Compound	Space group	System	Functional	Remark	E_form [eV]
Mo3ReS4Se4	No. 25	neutral hydrogen interstitial, relative to the pure elements, supercell of 24 atoms	DFT-LDA	doubtful: it includes the strain energy of another functional's geometry	0.99
Sn7Ge7Si2	No. 156	neutral germanium vacancy defect (site 3 of 7), relative to the pure elements, supercell of 48 atoms	DFT-LDA	doubtful: it includes the strain energy of another functional's geometry	2.00
In4GaTe3Se2	No. 12	neutral gallium on the selenium site, relative to the pure elements, supercell of 30 atoms	DFT (PBEsol)	-	0.64
Ti2Se3	P21/m	neutral Ti interstitial, 30-atom cell, Se-rich	r2SCAN+rVV10	doubtful: it includes the strain energy of another functional's geometry	2.54